Calculated properties

According to RPBE//rev-vdW-DF2, the reaction cyclo[C(C)CCHC(CC)CHCH]* → CCHC(CC)CHCHCC* on Ru(0001) precovered with 9.8 O per nm² (1.02 nm² cell) (remark: the layer rearranges into a higher form than its reference, and a lower one may exist; an adsorbed state may be short-lived) has a reverse activation barrier from the adsorbed product of 0.95 eV. At the rev-vdW-DF2 level, the reaction cyclo[CCCHCHCH]* → CHCHCHCC* on Al-terminated RuAl(100) precovered with 5.6 Cl per nm² (slab cell with a surface area of 1.07 nm²) (remark: this method missed its lab check on clean surfaces' barriers; the surface itself rearranges; the search may have missed a lower arrangement of the layer) shows a reverse activation barrier from the adsorbed product of 0.88 eV. At the r²SCAN+rVV10//rev-vdW-DF2 level, the reaction cyclo[CCCHCHCH]* → CCHCHCHC* on Mo(110) precovered with 10.7 O per nm² (slab cell with a surface area of 1.12 nm²) (remark: the same calculation in rev-vdW-DF2 missed its lab check on clean surfaces' barriers; the layer rearranges into a higher form than its reference, and a lower one may exist; the layer has a lower arrangement that the search missed; the barrier may be far too high, as the path may not begin at the reactant's lowest pose) shows a reverse activation barrier from the adsorbed product of 1.58 eV.